Relaxed structures from a DFT study of the aqueous cleavage of the Si-O bond of Si(OSiH3)3-OH (a cluster model of SiO2) by water (helped by H2PO4⁻); 3 further explicit waters

They can include metastable forms and fragments. Learned potentials proposed many of the starting structures.

The reactants' complex (20 H, 12 O, 1 P and 4 Si atoms, charge -1, singlet), relaxed in B3LYP-D4 in a continuum of water:
37
pbc="F F F"
Si 3.272 -2.249 0.342
O 1.659 -2.269 0.68
Si 0.29 -1.472 1.013
O -0.623 -1.414 -0.349
Si -0.594 -1.838 -1.956
O -0.513 -2.294 2.15
Si -1.89 -2.458 3.043
O 0.56 0.033 1.55
O 1.917 2.968 -3.52
O -0.757 3.549 0.743
P -0.239 2.907 -0.625
O 0.73 1.785 -0.303
O -1.54 2.304 -1.336
O 0.274 4.006 -1.501
O -2.761 0.399 0.118
O 2.28 0.492 -2.089
O -1.633 1.619 2.37
H 3.475 -2.647 -1.069
H 3.819 -0.89 0.568
H 3.946 -3.218 1.237
H 0.676 -2.53 -2.269
H -0.734 -0.609 -2.766
H -1.742 -2.739 -2.21
H -1.858 -3.794 3.68
H -3.075 -2.344 2.16
H -1.939 -1.404 4.083
H -0.842 1.041 2.347
H 2.117 2.088 -3.136
H 1.341 3.385 -2.839
H 0.646 0.757 0.842
H -2.015 1.594 -0.822
H -2.17 -0.368 -0.023
H -3.653 0.1 -0.114
H 3.171 0.511 -1.709
H 1.709 0.937 -1.411
H -2.224 1.193 1.712
H -1.082 2.868 1.409

The products' complex (20 H, 12 O, 1 P and 4 Si atoms, charge -1, singlet), relaxed in B3LYP-D4 in a continuum of water:
37
pbc="F F F"
Si -2.42 1.954 1.882
O -1.547 0.731 1.168
Si -0.356 -0.323 1.555
O 0.081 -0.026 3.085
Si 1.234 0.357 4.199
O -0.9 -1.835 1.425
Si -2.023 -2.933 0.924
O -2.083 0.347 -1.624
O 1.806 2.021 -0.531
O 0.959 -3.117 -3.5
P 0.644 -1.91 -2.677
O 1.075 -0.556 -3.21
O -0.931 -1.895 -2.409
O 1.323 -2.139 -1.24
O -0.077 1.838 -2.674
O 0.891 -0.178 0.526
O 3.3 0.649 -2.29
H -3.288 2.526 0.831
H -3.238 1.402 2.986
H -1.494 2.983 2.407
H 2.495 0.721 3.51
H 1.458 -0.813 5.079
H 0.746 1.502 5
H -1.347 -3.971 0.118
H -2.635 -3.553 2.123
H -3.069 -2.256 0.124
H -1.435 1.002 -1.991
H 2.477 1.626 -1.153
H 2.279 2.664 0.018
H 0.348 0.978 -2.923
H -1.33 -1.036 -2.066
H 0.46 2.141 -1.916
H -2.018 0.463 -0.657
H 1.183 -1.392 -0.598
H 1.227 0.713 0.202
H 2.523 0.163 -2.678
H 3.681 1.15 -3.026

An intermediate (20 H, 12 O, 1 P and 4 Si atoms, charge -1, singlet), relaxed in B3LYP-D4 in a continuum of water:
37
pbc="F F F"
Si -2.904 1.545 1.865
O -1.455 1.019 1.281
Si -0.94 -0.465 0.751
O -0.03 -1.449 1.718
Si 1.393 -1.481 2.54
O -2.422 -1.264 1.105
Si -2.815 -2.461 2.147
O -1.029 -0.828 -0.896
O 3.195 2.291 -1.555
O 3.247 -1.887 -3.239
P 2.159 -1.096 -2.598
O 1.575 -0.077 -3.684
O 0.948 -2.093 -2.255
O 2.496 -0.323 -1.331
O -0.515 1.234 -2.728
O 0.682 0.47 0.32
O 0.67 2.882 -0.819
H -2.734 2.986 2.171
H -3.983 1.393 0.859
H -3.284 0.835 3.109
H 1.338 -2.64 3.462
H 1.577 -0.238 3.329
H 2.54 -1.651 1.617
H -4.289 -2.635 2.098
H -2.181 -3.753 1.776
H -2.433 -2.137 3.546
H -1.833 -1.329 -1.108
H 3.022 1.316 -1.485
H 3.892 2.472 -0.906
H 0.801 0.474 -3.347
H 0.217 -1.657 -1.742
H -0.183 1.942 -2.134
H -0.804 0.528 -2.109
H 1.37 0.074 -0.315
H 0.569 1.412 0.02
H 0.508 3.742 -0.403
H 1.634 2.849 -1.059

An intermediate (20 H, 12 O, 1 P and 4 Si atoms, charge -1, singlet), relaxed in B3LYP-D4 in a continuum of water:
37
pbc="F F F"
Si 0.155 2.247 2.432
O -0.033 1.28 1.11
Si 1.065 -0.052 0.583
O 2.064 -1.379 0.063
Si 2.985 -1.755 -1.224
O 2.145 0.417 1.771
Si 3.543 -0.229 2.346
O -0.178 -1.13 1.004
O -1.959 -2.145 -1.656
O -3.781 -0.687 -0.558
P -3.358 0.268 0.617
O -2.307 1.273 -0.002
O -2.574 -0.567 1.695
O -4.553 0.925 1.191
O -0.424 -0.403 -2.991
O 1.15 0.644 -0.953
O -2.241 1.675 -2.772
H -1.071 3.086 2.5
H 1.323 3.152 2.315
H 0.251 1.478 3.697
H 2.165 -2.066 -2.426
H 3.933 -0.668 -1.587
H 3.783 -2.964 -0.89
H 4.002 0.659 3.442
H 4.599 -0.283 1.306
H 3.332 -1.592 2.895
H 0.016 -2.05 0.773
H -3.047 -1.254 -0.99
H -2.356 -2.748 -2.303
H -1.373 1.308 0.448
H -1.618 -0.827 1.44
H -1.363 -1.541 -2.183
H -1.056 0.354 -3.029
H 0.722 1.512 -0.999
H 0.23 -0.116 -2.316
H -2.294 1.622 -1.793
H -1.878 2.554 -2.957

An intermediate (20 H, 12 O, 1 P and 4 Si atoms, charge -1, singlet), relaxed in B3LYP-D4 in a continuum of water:
37
pbc="F F F"
Si -2.037 -0.481 3.748
O -1.177 0.392 2.665
Si -0.302 -0.037 1.246
O 1.16 0.483 1.832
Si 1.577 1.197 3.26
O -0.732 -1.632 1.307
Si -0.24 -3.127 0.838
O 0.698 -0.452 -0.337
O -1.217 0.985 0.258
O -1.112 1.323 -3.617
P -1.545 -0.15 -3.171
O -2.315 -0.769 -4.286
O -0.315 -0.888 -2.664
O -2.539 0.058 -1.927
O 2.121 -0.211 -3.657
O 2.481 1.224 -1.402
O 0.075 2.605 -1.626
H -2.474 0.443 4.825
H -3.247 -1.09 3.136
H -1.228 -1.564 4.364
H 3.042 1.416 3.203
H 1.27 0.324 4.418
H 0.903 2.506 3.433
H -0.493 -3.344 -0.606
H 1.205 -3.318 1.117
H -1.023 -4.112 1.621
H 1.428 0.183 -0.571
H -2.08 0.386 -1.11
H -1.888 1.466 0.767
H -0.619 1.834 -2.901
H 0.227 -0.644 -1.218
H 2.646 -1.021 -3.741
H 1.222 -0.512 -3.361
H 2.532 0.725 -2.261
H 3.39 1.401 -1.119
H -0.392 2.129 -0.904
H 0.998 2.274 -1.559
